First-principles data

rev-vdW-DF2 gives CaCsRbH4 (space group I4mm) an electron effective mass m* of 0.75 m0.